Simulation summary

| formula | system | theory | remark | log₁₀ of the first-order rate constant for reaction from the adsorbed state, in s⁻¹, at 100 °C | log₁₀ of the first-order rate constant for reaction from the adsorbed state, in s⁻¹, at 200 °C | log₁₀ of the first-order rate constant for reaction from the adsorbed state, in s⁻¹, at 300 °C | log₁₀ of the first-order rate constant for reaction from the adsorbed state, in s⁻¹, at 400 °C |
|---|---|---|---|---|---|---|---|
| alpha-cristobalite SiO<sub>2</sub> (101) surface, single silanol coverage 4.9 /nm² | reaction O-GaEt2* + O3 → O-GaEt(CH2CH2-OOOH)* (oxidant's insertion; following O-H* + GaEt3 → O-GaEt2* + C2H6; the grafted Ga is bonded to one O and one OH of the surface), 1.63 nm² cell | transition-state theory on r2SCAN+rVV10 | not checked against measurements; a higher saddle may lie on the way; a lower path may exist; an electron probably moves on adsorption; one determinant describes ozone poorly; the surface has already gained unpaired spins | 0.4 | 2.8 | 4.4 | 5.5 |